formula  space group  system  method  remark  electron affinity χ from a semilocal functional [eV]  ionization energy (IE) calculated with a semilocal XC functional [eV]
rhombohedral ordered Mg0.8Hg0.2S(11-20) surface  R3m  -  r²SCAN+rVV10  -  4.08  5.79
Ga2Te3  Cc  (010) surface  r²SCAN+rVV10  -  3.97  4.88
CaBi2Ta2O9  Cmc21  (001) surface  r²SCAN+rVV10  -  4.39  7.83
tetragonal KInSe2(110) surface  I-42d  -  r²SCAN+rVV10  -  3.56  5.35
orthorhombic CsLa2I7(130) surface  Cmmm  -  r²SCAN+rVV10  about 0.5 eV less on a face of like energy; the crystal distorts in a learned potential  3.87  6.37
dolomite-type CaSn(BO3)2(01-12) surface  -  -  r²SCAN  about 0.9 eV less on a face of like energy  3.26  8.01
orthorhombic BaZrTe3(101) surface  Pnma  -  r²SCAN+rVV10  -  4.51  4.67
trigonal LaZrSbO6(11-22) surface  P312  -  r²SCAN  about 0.5 eV more on a face of like energy  2.91  6.89